DFT results

We ran r2SCAN on an In atom (with a share of the trapped electrons; neighbours O at 2.11, 2.14, 2.16 and 2.19 Å; nearest metal In at 2.85 Å; 4.11 Å from the defect) at interstitial H (charge -1; as a hydroxyl; nearest metals Ga at 2.2 Å, In at 2.6 Å, In at 2.6 Å, Zn at 2.9 Å and In at 3.4 Å) in amorphous InGaZnO4 (cooled at 270 K/ps) (remark: a learned potential made the glass; it may ionize in a larger cell; metals trap two of the electrons, and in HSE06 such forms are almost never as stable as charge +1) and found that its gain of s electrons in the atom's sphere (relative to the same atom without the defect) is 0.08.

We ran r2SCAN on an O atom (of a hydroxyl; neighbours In at 2.16 Å (which has 6 O), In at 2.16 Å (6 O), Zn at 2.39 Å (5 O); H at 0.985 Å; 0.98 Å from the defect) at interstitial H (charge +1; as a hydroxyl; nearest metals Zn at 2.2 Å, In at 2.5 Å, In at 2.6 Å, In at 2.7 Å and In at 2.9 Å) in amorphous In-Ga-Zn oxide (In:Ga:Zn = 10:1:1) (remark: such values missed their lab check; a learned potential made the glass) and found that its quadrupole coupling C_Q of ¹⁷O is -4.72 MHz and its field-gradient asymmetry η is 0.05.

When the band of the O-H stretch of hydrogen-bonded OH bonded to Si (the 3rd highest in wavenumber of 3 such; one mode per cell) at the reacting site before the step O-H* + O-Hf(C5H5)(NMe2)2* → (O)2Hf(C5H5)(NMe2)* + HNMe2 (earlier: HfCp(NMe2)3 binds at O-H and loses NMe2 as HNMe2) on amorphous SiO$_2$ with 4.1 OH/nm² (cell covering 1.5 square nanometres) is calculated with PBEsol (remark: not checked against measurements; one small patch, and a learned potential made the glass), the infrared intensity (per cell, field normal to the surface) is 750 km/mol.

We ran rev-vdW-DF2 on SiI on Cu(111) and found that its shortest bond from adsorbate Si to surface Cu is 2.27 Å and its Si-I bond length within the adsorbate is 2.46 Å.

When the gas-phase reaction Nb((CH$_3$)$_3$CN)(N(CH$_3$)$_2$)3 + H$_2$O → Nb((CH$_3$)$_3$CNH)(N(CH$_3$)$_2$)3(OH) is calculated with PW6B95-D3(BJ)//ωB97X-D3(BJ) (remark: not checked against measurements), the activation enthalpy at 298 K (from separated reactants, singlet path) is 32.5 kJ/mol.

We ran r2SCAN+rVV10 on RP-structured Ca$_2$SnO$_4$ (vanishing stress tensor) (remark: not checked against measurements) and found that its energy relative to 1 perovskite CaSnO3 + 1 rock-salt CaO is 168.9 meV per formula unit.

When the O–Ge complex ($\mathrm{O_{i}}$–$\mathrm{Ge_{Ga}}$) in beta-Ga$_2$O$_3$ (lowest-energy structure taken separately for each charge) is calculated with HSE06 (remark: not checked against measurements), the lowest principal value of the elastic dipole (positive if it expands the crystal) (charge +1, Fermi level at the valence band top) is 2.4 eV, the middle principal value of the elastic dipole (positive if it expands the crystal) (charge +1, Fermi level at the valence band top) is 8.0 eV and the highest principal value of the elastic dipole (positive if it expands the crystal) (charge +1, Fermi level at the valence band top) is 15.8 eV.

We ran ωB97M-V//PBE0-D3(BJ) on gaseous ScBr (remark: spin-contaminated; a ground state's spin is unsure) and found that its energy of the triplet relative to the singlet is 4.6 kJ/mol.

When a surface Ni atom (bonded to H and 4 Si, and to Si of the adsorbate; 0.2 Å above the adsorbate-free surface's top heavy atom; one of 2 alike) beside intact adsorbed Si2H6 on bare NiSi(010), in the setting Pnma, whose b is the shortest axis (coverage 0.89 per nm²) is calculated with PBEsol ΔSCF on r2SCAN+rVV10 geometries (remark: its lab check passed, but had no case like this; the thin slab distorts; the surface is metastable, as it has a lower form; its calibration, in a metal, may not carry over; at best metastable, as a reacted form is lower), the core-level Ni 2p3/2 binding energy (from the Fermi level, calibrated to one measured line) is 853.42 eV.

When one Al atom on free-standing monolayer 1H-MoS2 with a vacancy of one Mo and all its six S neighbours (where it lands, in a periodic sheet of 74 atoms) is calculated with HSE06+rVV10 on r2SCAN+rVV10 geometries, the highest filled level relative to the vacuum (on the atom's side) is -6.24 eV and the lowest empty level relative to the vacuum (on the atom's side) is -5.38 eV.

When a Na-for-Zr substitution ($\mathrm{Na_{Zr}}$) in monoclinic ZrO$_2$ is calculated with DD-RSH-CAM, the transition level above valence band (+1/0) is 1.51 eV, the transition level below conduction band (+1/0) is 4.78 eV, the transition level above valence band (0/-3) is 2.31 eV and the transition level below conduction band (0/-3) is 3.98 eV.

When the reaction 2 AlH3(N(CH3)3)(g) + 2 MoOCl4(g) → Mo(s) + MoO2Cl2(g) + 2 AlCl3(g) + 2 N(CH3)3(g) + 3 H2(g) is calculated with CCSD(T) with measured sublimation enthalpies, the reaction enthalpy at 298 K is -7.14 eV.